[r²SCAN] perfect crystal of fcc Cu, pulled normal to (111) at 0 K with the lateral lattice held and no shear, in its smallest cell, which allows no slip: mean lateral stress (at the highest normal stress, tension positive) = 9.3 GPa
[r²SCAN] interstitial P at the Σ3 (111)[1-10] symmetric tilt grain boundary in bcc W, one P atom per 0.17 nm² of boundary, pulled along its normal at 0 K with the lateral lattice held, 30-site bicrystal 4.5 Å across at its narrowest with boundaries 14 Å apart (remark: a rearranged structure's, as its atoms slid first): mean lateral stress (at the highest normal stress, tension positive) = 11.5 GPa, shear stress on the boundary plane (at the highest normal stress) = 0.0 GPa